Crystal	Space group	Case	Method	Remark	Result
orthorhombic HfGe$_2$	#63	(100) surface, 9.5 Å thick film	BEEF-vdW	doubtful: it includes the strain energy of another functional's geometry	E$_{surf}$ 1.58 J/m²
rhombohedral Hf$_2$ZrN$_2$	#160	point defect H$_\text{N}$ (next to 3 Hf and 3 Zr), 1/14 substitution	PBEsol	-	substitution energy E$_{sub}$ 3.28 eV
orthorhombic KSr$_2$RuO$_5$	#71	-	PBEsol+DMFT	not the ground state	maximum long-time d-shell magnetic moment in the paramagnetic phase 2.297 Bohr magnetons; largest instantaneous d-shell moment m$_{inst}$ 2.627 Bohr magnetons
tetragonal Ti$_4$CuAl	#123	point defect Al$_\text{Cu}^{×}$, supercell of 24 atoms	BEEF-vdW	-	DOS within ~0.4 eV of E$_F$ 1.010 states/eV per atom
monoclinic Zr$_2$TiSn$_2$Se$_{10}$	#12	ultrathin sheet, 2 layers thick	r2SCAN+D3(BJ)	-	EA 5.53 eV
LaAuGaAl$_2$	-	(100) thin film, ~9 Å slab cut parallel to {100} of the tetragonal parent structure, with Sn occupying the outermost Al sites	HSE12s	-	DOS within ~0.2 eV of E$_F$ 0.336 states/eV per atom
Y4C2Te	P21/m	Se substituting for Te, 1 in 4	r2SCAN	-	DOS within ~0.4 eV of E$_F$ 0.475 states/eV per atom
tetragonal VMn$_2$Al$_5$	#139	-	SevenNet-0 (machine-learned potential)	doubtful: it relaxed to a cell whose proportions differ from the given one's by over 8%	bulk modulus K 117 GPa
Ti2Mo5	R-3m	Pb substituting for Mo (site 2 of 3), 1 in 20	vdW-DF3-opt2	doubtful: it includes the strain energy of another functional's geometry	substitution energy E$_{sub}$ 1.90 eV
orthorhombic TiMoGe$_4$	#31	-	r2SCAN	-	density 7.416 g/cm^3; average nearest-neighbor distance ⟨d$_{NN}$⟩ 2.603 angstrom; lattice parameter a 3.444 angstrom; b-axis length 6.454 angstrom; cell length c 8.752 angstrom; mean separation ⟨d⟩ between titanium and its 9 closest neighbors 2.721 angstrom
tetragonal CrMn$_2$Co	#123	-	LDA	doubtful	magnetic moment per atom 1.17 Bohr magnetons per atom
monoclinic AgGaSe$_2$O$_8$	#12	-	HSE06	-	calculated width of the largest electronic gap close to E$_F$ 3.208 eV; calculated ε(lowest unoccupied) − ε(highest occupied) 3.208 eV
In2GaAlSb4	Amm2	-	r2SCAN	-	lattice parameter a 4.491 angstrom; b-axis length 8.972 angstrom; cell length c 12.74 angstrom
ordered SnS$_{1.5}$Te$_{0.5}$	-	point defect Sb$_\text{S}$ (site 2 of 3) in a sheet, 1/18 substitution	PET-OMat-S (machine-learned potential)	-	substitution energy E$_{sub}$ 1.07 eV
tetragonal CoB	#141	(110) surface, 4.1 Å thick film	HSE06	-	vacuum work function 5.19 eV
monoclinic Rb$_2$BaCd$_2$SeS$_3$	#8	-	HSE06	-	E$_{mix}$ (ref. Rb$_2$BaCd$_2$Se$_4$ and Rb$_2$BaCd$_2$S$_4$, both C2/m) 6.727 meV/atom
Pd2Sn	Pnma	Pb substituting for Sn, 1 in 8	r2SCAN	-	substitution energy E$_{sub}$ 0.83 eV
trigonal Ti$_5$NbAl$_2$C$_4$	#156	-	r2SCAN	-	lattice parameter a 3.081 angstrom; cell length c 18.66 angstrom
hexagonal RaIn$_2$P$_2$	#194	point defect Pb$_\text{In}$, 1/12 substitution	MGGAC	-	calculated width of the largest electronic gap close to E$_F$ 0.476 eV; calculated ε(lowest unoccupied) − ε(highest occupied) 0.000 eV
rhombohedral ordered In$_{0.375}$Al$_{0.625}$P	#160	point defect V$_\text{P}^{×}$ (site 3 of 8), supercell of 48 atoms	r2SCAN+D3(BJ)	-	calculated ε(lowest unoccupied) − ε(highest occupied) 0.000 eV
tetragonal VCr$_3$	#123	point defect Cr$_\text{V}^{×}$, 32-atom simulation cell, Cr-rich chemical potentials	HSE06	doubtful: it includes the strain energy of another functional's geometry	E$_f$ 4.10 eV
monoclinic Ti$_2$TaMo$_6$	#12	(010) surface, 13.2 Å thick film	rMS-RPBEl	-	DOS within ~0.2 eV of E$_F$ 0.915 states/eV per atom
monoclinic ordered TiNiGe$_{0.75}$Si$_{0.25}$	#6	point defect Zn$_\text{Ni}$ (site 1 of 4), 1/8 substitution	HSE06	-	DOS within ~0.4 eV of E$_F$ 0.365 states/eV per atom
rhombohedral Sc$_4$IrCo$_2$	#166	point defect Ir$_\text{Sc}^{×}$ (11-fold site), 28-atom simulation cell, with respect to the elemental phases	PBEsol	-	E$_f$ 0.21 eV